DFT results

crystal  space group  system  method  remark  formation energy [eV]
epsilon-InSe  P-6m2  neutral In vacancy (site 2 of 2), 32-atom cell, Se-rich  PET-OMat-S+D3(BJ) (machine-learned potential)  -  1.27
WMoO₆  P4mm  neutral W vacancy (V_W), relative to the pure elements, supercell of 32 atoms  GGA-PBE  doubtful: it includes the strain energy of another functional's geometry  16.12
WMo3Se3Te5  Pm  neutral Te vacancy (site 3 of 5), 24-atom cell, from the pure elements  GGA-PBE  doubtful: it includes the strain energy of another functional's geometry  2.12
Sc₂AlN₃  P2₁/m  neutral Sc vacancy (V_Sc) (site 1 of 2), relative to the pure elements, supercell of 24 atoms  DFT-LDA  doubtful  9.75
rhombohedral GeSe  -  neutral Se vacancy (V_Se), 32-site supercell, μ_Se at the Se-rich limit  PET-OMAD-S (machine-learned potential)  -  2.04
Ge3Si5  R3m  neutral Ge vacancy (site 1 of 3), 32-atom cell, Si-rich  GGA-PBE  doubtful  3.25
In₃Al₂P₄As  Cm  neutral In vacancy (V_In) (next to 1 As and 3 P), relative to the pure elements, supercell of 30 atoms  revPBE+D3  doubtful: it includes the strain energy of another functional's geometry  2.88
In2GaN3  P3m1  neutral N vacancy (site 3 of 6), 36-atom cell, from the pure elements  PET-OMat-S (machine-learned potential)  -  1.89
GaAlO₃  R3  neutral native O interstitial (Oᵢ), relative to the pure elements, supercell of 40 atoms  PBE+D3  doubtful: it includes the strain energy of another functional's geometry  2.75
Cu3Au-type MnPt₃  -  neutral Mn vacancy (V_Mn), 32-site supercell, μ_Mn at the Mn-rich limit  r2SCAN+rVV10  doubtful: it includes the strain energy of another functional's geometry  3.27
GeSi₅N₈  Pm  neutral interstitial H (Hᵢ), relative to the pure elements, supercell of 28 atoms  DFT-LDA  doubtful: it includes the strain energy of another functional's geometry  2.48
δ-MoN  P6₃mc  neutral N vacancy (V_N) (site 2 of 2), 32-site supercell, μ_N at the N-rich limit  r²SCAN  -  2.28
L11 NiCu  R-3m  neutral Cu vacancy, 32-atom cell, Cu-rich  DFT-LDA  doubtful: it includes the strain energy of another functional's geometry  1.95
rutile SnO2  P42/mnm  neutral Li interstitial, 24-atom cell, Sn-rich  GGA-PBE  doubtful: it includes the strain energy of another functional's geometry  -0.66
W3Mo2  I4/mmm  neutral W vacancy (next to 4 Mo and 4 W), 25-atom cell, W-rich  PET-OMat-S (machine-learned potential)  -  3.15
PbGeCSi  R3m  neutral Si vacancy (V_Si), relative to the pure elements, supercell of 28 atoms  GGA-PBE  -  0.90
In₂ScN₃  Cmc2₁  neutral N vacancy (V_N) (site 1 of 3), relative to the pure elements, supercell of 24 atoms  GGA-PBE  -  2.18
LaLuO₃  P3̄m1  neutral O vacancy (V_O) (12-fold site), relative to the pure elements, supercell of 30 atoms  GGA-PBEsol  -  6.31
Hf₂Ti₃CN₄  R3m  neutral native N interstitial (Nᵢ), relative to the pure elements, supercell of 40 atoms  TPSS  doubtful: it includes the strain energy of another functional's geometry  4.10
Ba₂ZrSnO₆  P4/mmm  neutral native Zr interstitial (Zrᵢ), relative to the pure elements, supercell of 30 atoms  GGA-PBE  doubtful: it includes the strain energy of another functional's geometry  5.11
SiGe  Amm2  neutral antisite Si on the Ge sublattice (Si_Ge) (next to 1 Ge and 3 Si), biaxially strained by -1.2% in the (100) plane ({110} in cubic notation), cell of 32 atoms, germanium-rich conditions  RPBE  doubtful: it includes the strain energy of another functional's geometry  -0.20
AlB2-type MnB2  P6/mmm  neutral B vacancy, 24-atom cell, B-rich  DFT-LDA  doubtful: it includes the strain energy of another functional's geometry  0.99
NbS2  -  neutral Nb vacancy in a sheet, 36-atom cell, S-rich  WC  doubtful: it includes the strain energy of another functional's geometry  3.11
MgHf  R-3m  neutral Mg vacancy, 32-atom cell, Hf-rich  GGA-PBEsol  -  1.94
Cd2AsP3  C2  neutral Cd vacancy, 24-atom cell, from the pure elements  MACE-MPA-0 (machine-learned potential)  -  0.78
A15 Nb₃Sn  Pm3̄n  neutral Nb vacancy (V_Nb), 32-site supercell, μ_Nb at the Nb-rich limit  SevenNet-l3i5 (machine-learned potential)  -  1.72
Sn₄S₅Se₃  P1  neutral native S interstitial (Sᵢ), relative to the pure elements, supercell of 24 atoms  r2SCAN+rVV10  doubtful: it includes the strain energy of another functional's geometry  1.99
Ga₂Al₂P₃As  Pm  neutral native As interstitial (Asᵢ), relative to the pure elements, supercell of 32 atoms  GGA-PBEsol  -  3.71
Zn₆S₄SeTe  P3m1  neutral Zn vacancy (V_Zn) (site 3 of 6), relative to the pure elements, supercell of 36 atoms  GGA-PBEsol  -  2.86
Hf₂Ge  I4/mcm  neutral Ge vacancy (V_Ge), 24-site supercell, μ_Ge at the Ge-rich limit  GGA-PBE  -  3.16
TiSnS₄  P3̄m1  neutral S vacancy (V_S) (next to 3 Ti), relative to the pure elements, supercell of 24 atoms  SevenNet-0+D3(BJ) (machine-learned potential)  -  2.06
2H-MoTe2  P63/mmc  neutral Te interstitial, 24-atom cell, Mo-rich  DFT-LDA  doubtful: it includes the strain energy of another functional's geometry  3.27